Computed values

## perovskite GdScO3, (001) film at +1% biaxial strain, space group P21/m, pseudocubic axes a ≤ b, single domain at 0 K and fixed strain
DFT (LDA) results
remark: not checked against measurements
out-of-plane εr between E = −1 and +1 MV/cm: 22.0
induced out-of-plane polarisation at a field of 1 MV/cm: 1.86 μC cm⁻²
out-of-plane energy storage density at 1 MV/cm: 0.93 J/cm³

## aqueous cleavage of the Si-Si bond of SiH2(OH)-SiH2PH2 (a cluster model of phosphorus-doped silicon) by OH⁻, 3 further explicit waters, etchant at 1 mol/L, associative path
LC-ωPBE-D3(BJ)/SMD//B3LYP-D4 results
remark: this method missed its lab check
ΔG(separated reactants → reactant complex) at 25 °C: -9.9 kJ/mol
first transition-state Gibbs energy referenced to infinitely separated reactants (silicon–oxygen bond formation and 2 hydrogen transfers, 25 °C): 45.8 kJ/mol
G(first intermediate, adduct) − G(separated reactants) at 25 °C: 20.8 kJ/mol
ΔG of the second intermediate vs. separated reactants (bond broken, new group bound to the center, 25 °C): 7.5 kJ/mol
TS3 free energy referenced to the free reactants (H transfer, 25 °C): 12.8 kJ/mol
product-complex free energy at 25 °C, referenced to the free reactants: -90.7 kJ/mol

## one Zn atom on free-standing monolayer 1H-WSe2 with two neighbouring Se vacancies in the upper face, where it lands from above
r2SCAN+rVV10 results
Bader charge of Zn: 0.19 e
Hirshfeld moment on Zn: 0.00 μ_B
net spin moment: 0 μ_B
shortest zinc–tungsten distance: 2.54 Å

## interstitial O in amorphous In-Ga-Zn oxide (In:Ga:Zn = 3:1:1), at a site where it rests at charge 0 as a peroxide ion, with O bonded to Zn at 1.96 Å, In at 2.22 Å, In at 2.26 Å, and O bonded to Ga at 2.03 Å, Zn at 2.05 Å, In at 2.59 Å
DFT-r2SCAN results
remark: a learned potential made the glass; not checked against measurements, and a related check on crystals missed; the RPA puts such levels lower in energy; one site in one model
transition level ε(-2/0) measured down from the CBM: 0.69 eV

## a shorted capacitor of polar (Pca21) HfO2 (001) between LaO-ended LaNiO3(001) electrodes, 8 cation planes thick, cubic perovskite LaNiO3 strained to fit the film, abrupt single-domain model, polarization counted from cubic fluorite
PBEsol on r2SCAN+rVV10 geometries results
remark: not checked against measurements; the electrode is strained by up to 6.6%; an electrode reconstructed
electric field in the film perpendicular to the interfaces (positive in the polarisation direction): -1.6 MV/cm

## CoSi2(553) surface, fluorite structure, unreconstructed, terrace ending in a whole Si-Co-Si layer, vicinal to (111), third lowest-energy edge termination in PBEsol at midway chemical potentials, whose least coordinated atom is Co with 4 neighbours, with 1 fewer Si atom per period than the crystal and its terraces would have
LDA on rescaled PBEsol geometries results
remark: not checked against measurements
surface formation energy (chemical potentials midway between the pure elements' limits): 2.28 J/m²

## elementary step CF2* + * → CF* + F* on Ir(211)
RPBE//rev-vdW-DF2 results
activation energy (Ea) relative to the adsorbed reactant state: 0.76 eV

## TiSi2O6 glass, reaction Ti-O + H2O → Ti-OH + H-O of one molecule with one Ti-O bond, at the bond with the lowest transition state found
r2SCAN on r2SCAN+rVV10 geometries results
remark: barely checked against measurements; a learned potential made the glass; probably about 0.2 eV too low, to judge by coupled cluster on molecules; the search is unsure in glasses with a metal
energy barrier relative to the most stable pre-reaction complex at the bond: 0.51 eV

## gas-phase reaction Zr(NMe2)2(OH)2 → Zr(NMe2)(OH)2 + NMe2
r2SCAN-D4//PBE0-D3(BJ) results
remark: not checked against measurements
BDE at 298 K: 327.4 kJ/mol

## clean Si(001)-2×1, with one P atom in the nearest like top site that isn't bonded to the site, reaction PH3(g) → PH2* + H* (dissociative adsorption) at the two atoms of one dimer (bare Si and bare Si), 2.36 nm² cell
rev-vdW-DF2//r2SCAN+rVV10 results
remark: r2SCAN+rVV10 missed its lab check on barriers
apparent barrier referenced to separated reactants: -0.42 eV
reverse barrier: 1.77 eV

## amorphous Si3N4 with 4.3 NH2 and 4.3 NH per nm², reaction C4H11N* → C4H8 + H2N* + H* at a full inhibitor layer of butylamine (bound by BuNH2 → C4H11N*; 1.7 per nm²), 1.16 nm² cell
transition-state theory on optB88-vdW//r2SCAN+rVV10 results
remark: r2SCAN+rVV10 missed its lab check on layers' densities and losses; its edge-sharing tetrahedra may be unusually reactive; one patch of a glass that a learned potential made; other bonds change too; the initial surface has a lower form; the slab has a lower form
Arrhenius activation energy in the forward direction at 250 °C: 1.11 eV
log10(kf/s⁻¹) at 250 °C: 2.1

## reduced-density amorphous InGaZnO4 (ρ = 5.24 g cm⁻³), O atom (bonded to 3 In and 1 Ga at 1.86 to 2.36 Å), defect-free, quenched sample 5
HSE06 on r2SCAN geometries results
remark: such values missed their lab check; a learned potential made the glass
nuclear quadrupole coupling constant C_Q of ¹⁷O: 2.38 MHz

## Al7BN8 (Cm, #8), substitutional germanium on the boron site, an ordered alloy, in the growth that favours it most, with chemical potentials relative to the elements of 0 eV for Ge and -1.72 eV for B
r2SCAN with HSE06 band edges results
remark: the host itself is unstable; the chemical potentials are unsure; not checked against measurements
defect formation energy of the +1 charge state for EF at the valence band edge: -4.02 eV
defect formation energy of the -1 charge state for EF at the valence band edge: 4.00 eV
formation energy with the Fermi level at midgap: -1.48 eV

## fluorine-passivated Si(100)-2×1 surface with one fluorine atom on each dimer atom, etch step (*Si)SiF3 + Cl2(g) → *SiCl + SiClF3(g) (Cl2 breaking the last Si-Si back bond; once the site has reacted with 2 F2), 1.18 nm² cell
rev-vdW-DF2//r2SCAN+rVV10 results
remark: not checked against measurements; may include the relief of strain in an etched pit
ΣE(isolated products) − ΣE(isolated reactants): -2.97 eV

## gas-phase electron-impact dissociative ionization e + IrCl3Br → IrCl2Br⁺ + Cl + 2e
ωB97M-V//ωB97X-D3(BJ) results
remark: not checked against measurements; a ground state's spin is unsure
0 K thermochemical threshold energy: 11.65 eV

## gas-phase dissociative ionization e⁻ + (SiMeCl2)2 → CH3SiClSiCl2CH3 + Cl⁺ + 2 e⁻, parent molecule: 1,1,2,2-tetrachloro-1,2-dimethyldisilane
CCSD(T)//ωB97X-D3(BJ) results
remark: not checked against measurements
0 K thermochemical threshold energy: 17.62 eV